Computed values

HSE06 predicts that $\mathrm{Os_{Ga}}$ in wurtzite gallium mononitride [P6$_3$mc] (overall spin moment 2 μB when the defect charge is +3, 1 μB when it is +2) (remark: such values missed their lab check) has a ΔE$_{rel}$ at q = +3, initial geometry q = +2 of 0.55 eV, a Huang–Rhys factor in charge state +3, starting from the geometry of charge state +2 of 13, an effective harmonic phonon energy of the q = +3 potential energy curve in the +3/+2 configuration coordinate diagram of 34 meV, a ΔE$_{rel}$ at q = +2, initial geometry q = +3 of 0.54 eV, a Huang–Rhys factor in charge state +2, starting from the geometry of charge state +3 of 13 and an effective harmonic phonon energy of the q = +2 potential energy curve in the +3/+2 configuration coordinate diagram of 34 meV. r2SCAN predicts that Ba on Hf's site in monoclinic HfO2 [P21/c] (net spin 1 μB at charge +1 and 0 μB at charge 0) (remark: from an extrapolated curve; such values missed their lab check) has a ΔE$_{rel}$ at q = +1, initial geometry q = 0 of 0.72 eV and a Huang–Rhys factor in charge state +1, starting from the geometry of charge state 0 of 21.